[r2SCAN+rVV10] VO2F·H2O (Pc): energy relative to the most stable decomposition products = 5 meV/atom